GGA-PBE gives simple cubic Sn a density of states within about 0.2 eV of the Fermi energy of 0.602 states/eV per atom, an average band velocity magnitude at EF of 13.01 10⁵ m/s, a Hill shear modulus of 13.53 GPa, a Hill Young's modulus EH of 36.96 GPa, an elastic stiffness c11 of 113.8 GPa and an elastic stiffness c12 of 12.02 GPa. Measurements on Sn (I41/amd) find a shear modulus of 19 GPa (single crystal) and a Young's modulus of 44.3 GPa (298 K, commercially pure).
SCAN gives SnNb3C2Ge2 in P3m1 a density of states within about 0.2 eV of the Fermi energy of 0.685 states/eV per atom.
r²SCAN+rVV10 predicts that Li2PtPdZn4 in R-3m has a density of states within about 0.2 eV of the Fermi energy of 0.282 states/eV per atom.
GGA-PBE gives Cu2CoAl in P3m1 a density of states within about 0.2 eV of the Fermi energy of 0.707 states/eV per atom, an average band velocity magnitude at EF of 3.291 10⁵ m/s and a DOS spin polarization near EF of -38.23 %.
r²SCAN gives B2 RuAl in Pm-3m (+2% biaxial strain in the (111) plane) a density of states within about 0.2 eV of the Fermi energy of 0.787 states/eV per atom, an average band velocity magnitude at EF of 5.593 10⁵ m/s, a total energy per atom referenced to zero strain of 14.31 meV/atom and an average in-plane normal stress (+ tensile, − compressive) of 8.386 GPa.
GGA-PBE gives Gd2In in P63/mmc (remark: doubtful) a density of states within about 0.2 eV of the Fermi energy of 0.979 states/eV per atom and a DOS spin polarization near EF of 40.04 %.
GGA-PBE predicts that BePbS2 in P4/mmm has a density of states within about 0.2 eV of the Fermi energy of 0.186 states/eV per atom and an average band velocity magnitude at EF of 6.842 10⁵ m/s.
rev-vdW-DF2 gives AlSb2PTe5 in P3m1 (remark: doubtful) a density of states within about 0.2 eV of the Fermi energy of 0.199 states/eV per atom.